First-principles data

Task: estimate the DFT-HSE06 result for Sr<sub>3</sub>Fe<sub>3</sub>N<sub>5</sub> (P-1, triclinic).
Answer: calculated band gap 2.11 eV

Q: What does DFT-r2SCAN give for Zr<sub>2</sub>Ni<sub>3</sub>AgAl<sub>2</sub> (P3m1, trigonal)?
A: The main component V<sub>zz</sub> of the EFG tensor at Ag is -5.86 ×10²¹ V/m² and the EFG asymmetry parameter η at the Ag site is 0.00.